{"formula": "ZrCo2Zn", "sg": "Fm-3m, No. 225", "xc": "PBEsol", "density of states within about 0.4 eV of the Fermi level [states/eV per atom]": 0.515}
{"formula": "LaRu2Ga2B", "sg": "P4/mmm", "case": "neutral Ga vacancy, 24-atom cell", "xc": "r2SCAN", "mean outward shift of the defect site's first shell of neighbours [Å]": 0.063, "largest shift of a host atom [Å]": 0.083}
{"formula": "YScIn2N4", "sg": "P21/m, No. 11", "xc": "SevenNet-l3i5 (machine-learned potential)", "volume [Å³ per atom]": 13.1}
{"formula": "SrPdAl3", "sg": "I4mm, No. 107", "case": "(100) slab, t_film = 10.8 Å", "xc": "r2SCAN", "surface energy [J/m²]": 1.10}
{"formula": "Cu2SiSeTe2", "sg": "Cmc21, No. 36", "case": "(010) slab, t_film = 10.5 Å", "xc": "HSE06", "calculated smallest direct gap [eV]": 0.522}
{"formula": "scheelite-type RbO4I", "case": "(001) slab, t_film = 9.7 Å", "xc": "BLYP", "ionization potential [eV]": 7.58}
{"formula": "B3N2P", "sg": "I-4m2", "xc": "HSE06", "remark": "doubtful", "hole mass (harmonic mean over directions) [m_e]": 0.292}
{"formula": "Nb2CP MAX phase", "case": "(11-20) slab, t_film = 6.5 Å", "xc": "r2SCAN", "density of states within about 0.2 eV of the Fermi level [states/eV per atom]": 0.509}